Simulation summary

Q: What does r²SCAN give for CuPdGe in C2/m?
A: The bulk modulus is 132 GPa.

Task: estimate the r2SCAN+rVV10 result for C<sub>6</sub>H<sub>11</sub>N<sub>2</sub>O<sub>4</sub>P in P-1.
Answer: bulk modulus 13 GPa

Task: estimate the r²SCAN result for KH<sub>2</sub>PO<sub>2</sub> in C2/c.
Answer: bulk modulus 18 GPa

Task: estimate the r²SCAN result for Zn<sub>2</sub>IrTi in Pmmn.
Answer: bulk modulus 167 GPa

Task: estimate the r2SCAN+U result for Ba5Cr3O13 in P21.
Answer: bulk modulus 56 GPa

Q: What does r²SCAN give for Ga<sub>2</sub>Cu<sub>2</sub>ZrY in P-6m2?
A: The bulk modulus is 104 GPa.

Task: estimate the r²SCAN result for BaWO<sub>6</sub>Se in P2<sub>1</sub>/c.
Answer: bulk modulus 59 GPa

Task: estimate the r2SCAN+U result for CrGaF<sub>6</sub> in R-3.
Answer: bulk modulus 43 GPa